First-principles data

r²SCAN + spin-orbit coupling run on MnNi14Sb in P4/mmm, #123 finished: orbital moment of Mn for c-axis magnetisation = 0.015 Bohr magnetons, μ_orb of Mn (spins ∥ a) = 0.018 Bohr magnetons